DFT results

zinc-blende GaAs in F-43m, vacancy of As next to a vacancy of Ga, charge -1, spin 1/2, about Cs symmetry, nucleus: As with 4 Ga at 2.45 to 2.47 Å, 2.47 Å from the atom with the most spin | PBEsol on HSE06 geometries (remark: this charge is never the stable one) | ⁷⁵As nuclear quadrupole coupling constant -18.5 MHz | Voronoi spin population of the atom 0.050 electrons